compound  symmetry  system  theory  result
WTi2O6  P-31m, No. 162  -  r2SCAN+U  shear modulus 117 GPa; modulus of elasticity in tension 301 GPa
SnCaF6  P-31c, No. 163  (10-10) surface plane  HSE06, as a correction to r2SCAN+rVV10  ionization energy I from DFT-HSE06 11.27 eV; depth of the HSE06 conduction band minimum below the vacuum level 3.19 eV
WMgCa5O6F6  P1, No. 1  -  DFT (r2SCAN)  computed E_g^dir 4.01 eV; computed E_gap with SO coupling 3.92 eV
NiZr6Sb2  P-62m, No. 189  -  DFT (r2SCAN)  computed E_g 0.00 eV